{"compound": "ZnFePO5", "space_group": "P-1", "system": "neutral Fe interstitial, 32-atom cell", "method": "DFT-HSE06", "calculated width of the largest electronic gap close to EF [eV]": 0.717, "calculated energy gap between occupied and unoccupied states [eV]": 0.277, "total magnetic moment per cell [μ_B]": 4, "highest spin magnetic moment among all atomic sites [μ_B]": 4.083}
{"compound": "BaPt₃As", "space_group": "C2/c", "system": "Pd-on-Pt substitution (Pd_Pt) (9-fold site), 1/18 substitution", "method": "r2SCAN+SOC", "average DOS within approximately ±0.4 eV of the Fermi level [states/eV per atom]": 0.445}
{"compound": "Y₂Au₂Zn₃", "space_group": "C2/m", "method": "DFT-r2SCAN", "mean separation ⟨d⟩ between zinc and its 5 closest neighbors [Å]": 2.678}
{"compound": "LiCu₄Zn₄", "space_group": "I4/mmm", "method": "DFT-HSE06", "formation energy per atom [eV atom⁻¹]": -0.11}
{"compound": "Mg₂Zn₅FeSe₄Te₄", "space_group": "P3m1", "system": "two widely spaced dopants", "method": "TM", "total magnetic moment per cell [μ_B]": 8, "highest spin magnetic moment among all atomic sites [μ_B]": 3.319}
{"compound": "Li₂Ba₂SbBi", "space_group": "P-6m2", "system": "(11-20)-oriented surface, film 9.8 angstroms in thickness", "method": "r2SCAN+D4", "calculated band gap [eV]": 1.00}
{"compound": "PbFI", "space_group": "P4/nmm", "system": "sheet, 1 layer", "method": "LDA (VWN)", "calculated Eg (direct) [eV]": 2.567}
{"compound": "Ni₄Fe₄CoPd₅", "space_group": "Pm", "method": "DFT-PBEsol", "mean separation ⟨d⟩ between cobalt and its 12 closest neighbors [Å]": 2.615, "mean separation ⟨d⟩ between palladium and its 12 closest neighbors [Å]": 2.635}
{"compound": "Ir₂Co₂PtAl₅", "space_group": "P-1", "system": "Si-on-Al substitution (Si_Al) (next to 6 Al, 3 Co, 4 Ir and 1 Pt), 1/15 substitution", "method": "DFT-HSE06", "average DOS within approximately ±0.4 eV of the Fermi level [states/eV per atom]": 0.217}
{"compound": "Ta₄Mo₃", "space_group": "R-3m", "method": "DFT-PBEsol", "average DOS within approximately ±0.4 eV of the Fermi level [states/eV per atom]": 0.777}
{"compound": "In2TeS4", "space_group": "I4/m", "method": "DFT-r2SCAN", "directionally averaged hole effective mass (harmonic mean) [m_e]": 2.331}
{"compound": "Cs₂CuMnCl₆", "space_group": "I4/mmm", "system": "(100)-oriented surface, film 14.4 angstroms in thickness", "method": "r2SCAN+rVV10", "net magnetization [μ_B/atom]": 0.40}
{"compound": "In₂TiO₃", "space_group": "Pnma", "system": "(100)-oriented surface, film 17.9 angstroms in thickness", "method": "vdW-DF-cx", "remark": "doubtful: it includes the strain energy of another functional's geometry", "surface energy per unit area [J m⁻²]": 0.52}
{"compound": "A15-type V₃Ge", "method": "BEEF-vdW", "average DOS within approximately ±0.4 eV of the Fermi level [states/eV per atom]": 1.302}
{"compound": "Bi₄Si₃O₁₂ (bismuth orthosilicate)", "space_group": "I-43d", "system": "Mg-on-Si substitution (Mg_Si), 1/6 substitution", "method": "mTASK", "total magnetic moment per cell [μ_B]": 2.002, "highest spin magnetic moment among all atomic sites [μ_B]": 0.148}
{"compound": "CaNiSi3", "space_group": "I4mm", "method": "MS-B86bl", "average DOS within approximately ±0.4 eV of the Fermi level [states/eV per atom]": 0.276}